Computed values

We ran GGA-PBEsol on Ti3Ru4Zn (11-20) [R-3m, no. 166] (t_film = 8.6 Å) and found that its N(E) within ~0.2 eV of EF is 0.778 states/eV per atom.
When a (001) film of Ti2Nb (about 13 Å thick, with Hf for the outermost Ti) is calculated with MGGAC, the N(E) within ~0.2 eV of EF is 1.537 states/eV per atom.
When Ta3MoGa2C2 [P3m1, no. 156] is calculated with GGA-PBEsol, the N(E) within ~0.2 eV of EF is 0.428 states/eV per atom, the Hill shear modulus is 114.8 GPa, the modulus of elasticity (Hill average) is 290.4 GPa, the C11 is 334.6 GPa, the C12 is 105.7 GPa and the C13 is 167.8 GPa.
When Co2Pt2Ni3 (100) [C2/m, no. 12] (t_film = 8.0 Å) is calculated with GGA-PBEsol, the N(E) within ~0.2 eV of EF is 1.291 states/eV per atom, the spin polarisation near the Fermi level is -71.08 % and the maximum spin magnetic moment on a single atom is 1.980 μB.
We ran WC on the (11-20) surface of Mn2AuN [R-3m] (8.6 Å film) and found that its N(E) within ~0.2 eV of EF is 0.638 states/eV per atom, its spin polarisation near the Fermi level is -20.18 % and its maximum spin magnetic moment on a single atom is 3.131 μB.
When Hf4O (010) [Fdd2, no. 43] (t_film = 13.9 Å) is calculated with r2SCAN+rVV10, the N(E) within ~0.2 eV of EF is 0.758 states/eV per atom.
We ran GGA-PBEsol on TiTa2Ge3Si3 [C2] and found that its N(E) within ~0.2 eV of EF is 0.250 states/eV per atom.
We ran r²SCAN on tetragonal molybdenum(IV) oxide and found that its N(E) within ~0.2 eV of EF is 0.200 states/eV per atom, its spin polarisation near the Fermi level is 100 % and its maximum spin magnetic moment on a single atom is 1.365 μB.
When MgSc3Zn (001) [Cmcm, no. 63] (t_film = 9.4 Å) is calculated with EV93, the N(E) within ~0.2 eV of EF is 1.245 states/eV per atom.
We ran DFT-LDA on NiCu2Al [I-4m2, no. 119] and found that its N(E) within ~0.2 eV of EF is 0.419 states/eV per atom, its avg. Fermi velocity vF is 6.694 10⁵ m/s, its Hill shear modulus is 67.10 GPa, its modulus of elasticity (Hill average) is 180.0 GPa, its C11 is 232.4 GPa and its C12 is 152.4 GPa.
We ran GGA-PBEsol on YRu4P2 (001) [P42/mnm, no. 136] (t_film = 3.7 Å) and found that its N(E) within ~0.2 eV of EF is 1.087 states/eV per atom.
When Nb2MoCo [Fm-3m, no. 225] is calculated with optPBE-vdW, the N(E) within ~0.2 eV of EF is 0.809 states/eV per atom, the avg. Fermi velocity vF is 3.340 10⁵ m/s, the spin polarisation near the Fermi level is 35.52 % and the maximum spin magnetic moment on a single atom is 0.966 μB.
When Zr4TiIn3 [I4/mmm, no. 139] is calculated with DFT-LDA, the N(E) within ~0.2 eV of EF is 0.982 states/eV per atom.
We ran HSEsol on Y2ZrAs3 (110) [I4/mmm, no. 139] (t_film = 5.6 Å) and found that its N(E) within ~0.2 eV of EF is 0.226 states/eV per atom.
When Sc4SiPS2 (100) [I-4m2, no. 119] (t_film = 5.2 Å) is calculated with r2SCAN+rVV10 (remark: doubtful), the N(E) within ~0.2 eV of EF is 0.406 states/eV per atom.
When Co3Pt4Ni (100) [I4/mmm, no. 139] (t_film = 9.4 Å) is calculated with GGA-PBEsol, the N(E) within ~0.2 eV of EF is 1.323 states/eV per atom, the spin polarisation near the Fermi level is -63.88 % and the maximum spin magnetic moment on a single atom is 2.071 μB.